Simulation summary

formula	symmetry	system	method	remark	net p-electron spin within the atom's projector augmented-wave sphere [electrons]
o-hafnia	Pca2<sub>1</sub>	complex formed by substitutional silicon on the hafnium site and substitutional silicon on the hafnium site, charge +1, spin 1/2, about C1 symmetry, nucleus: O with 1 Si at 1.76 Å and 2 Hf at 2.17 to 2.29 Å, 2.23 Å from the atom with the most spin	hybrid DFT (HSE06)	a lower, rearranged state exists; the electron may be partly the host's own	0.191
sapphire (aluminum oxide)	-	complex formed by substitutional gallium on the aluminum site and a native oxygen interstitial, charge +1, spin 1/2, about C1 symmetry, nucleus: O with 3 Al at 1.87 to 2.01 Å and 1 Ga at 2.06 Å, 3.39 Å from the atom with the most spin	hybrid DFT (HSE06)	-	0.026
monoclinic zirconium dioxide	-	substitutional platinum on the zirconium site, charge -1, spin 1/2, about C1 symmetry, nucleus: O with 2 Zr at 1.99 to 2.07 Å and 1 Pt at 2.28 Å, 2.28 Å from the atom with the most spin	hybrid DFT (HSE06)	this charge is never the stable one	0.096
GaN (gallium nitride)	-	complex formed by substitutional iron on the gallium site and a native nitrogen interstitial, charge +2, spin 2, about C1 symmetry, nucleus: N with 1 Fe at 1.93 Å and 3 Ga at 1.96 Å, 1.93 Å from the atom with the most spin	hybrid DFT (HSE06)	may be spin-contaminated	0.114